Calculated properties

With DFT (PBEsol), we obtain for BiP (C2/m) a total magnetic moment per atom of 0.00 μ_B/atom.
With Boltzmann equation in PET-MAD, on a structure that the potential relaxed and DFT didn't, we obtain for Ag2CdGeS4 (I-42m) (temperature: 300) a direction-averaged lattice thermal conductivity at 300 K from the phonon BTE with a machine-learning interatomic potential of 0.58 W m⁻¹ K⁻¹, a largest principal value of the lattice thermal conductivity tensor at 300 K (machine learning interatomic potential, phonon BTE) of 0.64 W m⁻¹ K⁻¹, a MLIP-BTE phonon thermal conductivity at 300 K, minimised over all directions of 0.47 W m⁻¹ K⁻¹, a ratio of maximum to minimum directional lattice thermal conductivity at 300 K from the Boltzmann transport equation with a machine learning interatomic potential of 1.36, a mean phonon thermal conductivity κph at 300 K for isotopically pure material (Boltzmann transport, machine-learned force field) of 0.59 W m⁻¹ K⁻¹ and a mode-averaged relative phonon linewidth ⟨Γ/ω⟩ (MLFF + BTE, 300 K) of 6.08 %.
Calculations on Ac2Ti2O7 (Cmc21) with HSE06 hybrid DFT yield a computed minimum direct band gap of 4.50 eV.
With SCAN, we obtain for MgV2Pt3Ge3 (Imm2) a cell volume per atom of 16.8 Å³ per atom.
Calculations on Sr3LaO4 (P4/nmm) with r2SCAN meta-GGA yield a heat of formation of -2.98 eV atom⁻¹.
Calculations on Li5NbO5 (C2/m) with r2SCAN meta-GGA yield a computed minimum direct band gap of 3.68 eV.
Calculations on In2Sb4Te (R-3m) with r2SCAN meta-GGA yield a computed energy gap of 0.00 eV.
With r2SCAN meta-GGA, we obtain for TiV4C (P4/nmm) a calculated density of 5.74 g/cm^3, an E_coh of 5.50 eV atom⁻¹ and an electronic DOS g(EF) of 0.767 per eV per atom.